Calculated properties

Q: What does DFT (LDA) give for a neutral Te-on-Se antisite defect (site 2 of 5) in ordered In$_{0.5}$Ga$_{0.5}$Se$_{0.625}$Te$_{0.375}$ (Pm, monoclinic) (relative to the pure elements, supercell of 32 atoms) (remark: doubtful: it includes the strain energy of another functional's geometry)?
A: The formation energy is 0.40 eV.

Q: What does DFT (PBEsol) give for F substituting for O (4-fold site) in CaCu$_2$O$_3$ (Pmmn, orthorhombic) (sublattice concentration 1/24)?
A: The average DOS within approximately ±0.4 eV of the Fermi level is 0.306 states/eV per atom.

Q: What does SOGGA give for Ag substituting for Cu in Ca2Pt3CuGa4 (P-4m2) (1 in 4) (remark: doubtful: it includes the strain energy of another functional's geometry)?
A: The energy of substitution is -0.03 eV.

Task: estimate the r2SCAN+rVV10 result for Cd substituting for Al (next to 4 As) in ordered AlP$_{0.25}$As$_{0.75}$ (P-4m2, tetragonal) (sublattice concentration 1/16) (remark: doubtful: it includes the strain energy of another functional's geometry).
Answer: energy of substitution 1.77 eV

Q: What does TM give for neutral C in an interstitial position in Pd$_3$NiSb$_8$ (R-3, rhombohedral) (relative to the pure elements, supercell of 24 atoms) (remark: doubtful: it includes the strain energy of another functional's geometry)?
A: The formation energy is 3.37 eV.

Task: estimate the DFT (r2SCAN) result for Ga substituting for Sn in UPt$_2$Sn (P6$_3$/mmc, hexagonal) (sublattice concentration 1/8) (remark: doubtful).
Answer: energy of substitution 0.04 eV

Task: estimate the DFT (PBEsol) result for Y$_6$PdCu$_5$(010) surface (Cmmm, orthorhombic) (14.6 Å thick film).
Answer: WF 3.24 eV

Q: What does DFT (PBEsol) give for ScZrRuGa (P4mm, tetragonal) (remark: without LO-TO splitting)?
A: The highest-frequency Γ mode without LO–TO splitting is 277 cm⁻¹.

Task: estimate the PET-MAD-S 1.6 (machine-learned potential) result for KNa$_2$YBr$_3$Cl$_3$ (P1, triclinic).
Answer: Hill-averaged shear modulus G$_H$ 6.42 GPa, Young's modulus (Voigt–Reuss–Hill average) 17.11 GPa, highest Γ-point phonon frequency of the simulation cell 255.1 cm⁻¹, energy relative to the composition-weighted average of KNa$_2$YCl$_6$ and KNa$_2$YBr$_6$ in their R3 forms 0.903 meV/atom, VRH Poisson's ratio 0.332 and longitudinal wave velocity of the polycrystalline aggregate 3.021 km/s

Task: estimate the r2SCAN+rVV10 result for LiAgMn$_2$TiSe$_6$ (P312, trigonal).
Answer: total magnetic moment per atom 0.73 μ_B/atom

Task: estimate the DFT (LDA) result for a two-dimensional structure of chloromagnesite (MgCl$_2$) (2-layer).
Answer: electron affinity χ 3.21 eV

Q: What does DFT (r2SCAN) give for Pb substituting for In (next to 1 As and 3 P) in In$_2$GaP$_2$As (Cm, monoclinic) (sublattice concentration 1/12)?
A: The unit-cell edge length a is 13.72 angstrom, the b lattice parameter is 4.111 angstrom, the cell parameter along the c axis is 5.867 angstrom, the average nearest-neighbor distance at the 4-coordinate dopant site is 2.722 angstrom and the atomic volume change ΔΩ/Ω$_0$ is 1.382 %.

Q: What does DFT (PBEsol) give for Lu$_2$TiO$_5$(001) surface (Cmcm, orthorhombic) (10.3 Å thick film)?
A: The electron affinity χ is 1.41 eV.

Task: estimate the DFT (PBEsol) result for ordered Li$_2$S$_{0.5}$Se$_{0.5}$ (P4/mmm, tetragonal).
Answer: lowest q = 0 optical phonon frequency ν$_{opt}$ (minus sign if imaginary) 152.3 cm⁻¹, mean clamped-ion dielectric constant 4.193, static refractive index n(0) averaged over directions 2.048 and optical birefringence (extraordinary minus ordinary) 0.001

Q: What does DFT (r2SCAN) give for Ta$_2$NbWC$_4$(110) surface (P4mm, tetragonal) (8.8 Å thick film)?
A: The average DOS within approximately ±0.2 eV of the Fermi level is 0.438 states/eV per atom.

Task: estimate the vdW-DF3-opt2 result for a sheet of HfZrSn2Se8 (remark: doubtful).
Answer: WF 6.04 eV